Calculated properties

According to DFT-r2SCAN, the (101) surface of ScNiSn (space group Pnma) (no spin) has a work function Φ of 3.71 eV.
According to r2SCAN+rVV10, a monoclinic Ba$_4$Sn$_2$Bi$_5$(210) slab (space group #10) has a work function Φ of 3.52 eV.
According to DFT-r2SCAN, the (010) surface of FeB (space group Cmcm) has a work function Φ of 4.43 eV. Experiment gives FeB (Pnma) a work function of 3.6 eV.
According to DFT-r2SCAN, a hexagonal ThCo$_2$Ga$_3$(11$\bar{2}$1) slab (space group #191) has a work function Φ of 3.73 eV.
According to DFT-r2SCAN, an orthorhombic Mn$_3$Pd$_5$(221) slab (space group #65) has a work function Φ of 4.57 eV.
According to DFT-r2SCAN, a cubic CoOs$_3$(221) slab (space group #221) (without spin polarization) has a work function Φ of 4.88 eV.
At the r2SCAN+rVV10 level, the (001) surface of Ho2Mg (space group Cmcm) shows a work function Φ of 3.56 eV.
According to r2SCAN+rVV10, the (011) surface of CsHg3Bi (space group Cmcm) has a work function Φ of 3.62 eV.
According to DFT-r2SCAN, a cubic NbMnCo$_4$(100) slab (space group #216) has a work function Φ of 4.26 eV.
According to DFT-r2SCAN, the (111) surface of MnFeGa2 (space group P4/mmm) has a work function Φ of 4.61 eV.
According to r2SCAN+rVV10, a monoclinic PdTe$_5$(001) slab (space group #10) has a work function Φ of 4.58 eV.
At the DFT-r2SCAN level, an orthorhombic Li$_2$Sm$_2$Si$_3$(001) slab (space group #63) shows a work function Φ of 3.66 eV.
At the r2SCAN+rVV10 level, a tetragonal RbNi$_4$As$_3$(102) slab (space group #123) (without spin polarization) shows a work function Φ of 4.02 eV.
According to DFT-r2SCAN, a monoclinic Hf$_2$CuSi$_2$(311) slab (space group #12) has a work function Φ of 4.05 eV.
At the r2SCAN+rVV10 level, a L10-ordered MnGa(100) slab shows a work function Φ of 4.07 eV.
According to DFT-r2SCAN, a trigonal Fe$_{10}$Al$_6$B(11$\bar{2}$2) slab (space group #162) has a work function Φ of 4.34 eV.
At the DFT-r2SCAN level, the (221) surface of L12 Ni3Pt (space group Pm-3m) shows a work function Φ of 4.67 eV.
According to DFT-r2SCAN, an orthorhombic Rh$_3$Te$_2$(130) slab (space group #63) has a work function Φ of 4.54 eV.
According to DFT-r2SCAN, an orthorhombic Fe$_2$CuGe$_2$(100) slab (space group #62) has a work function Φ of 4.96 eV.
At the DFT-r2SCAN level, a trigonal ScHf$_3$N$_2$(20$\bar{2}$1) slab (space group #164) shows a work function Φ of 3.80 eV.
According to DFT-r2SCAN, the (10-10) surface of Hf6CN2 (space group P-31m) has a work function Φ of 3.21 eV.
At the r2SCAN+rVV10 level, a tetragonal Pt$_4$Au$_5$(109) slab (space group #139) shows a work function Φ of 5.53 eV.
At the r2SCAN+rVV10 level, a tetragonal ordered FeGe$_{0.5}$Si$_{0.5}$(103) slab (space group #123) (without spin polarization) shows a work function Φ of 4.82 eV.
According to r2SCAN+rVV10, a tetragonal Th$_4$AlGe(112) slab (space group #97) has a work function Φ of 3.21 eV.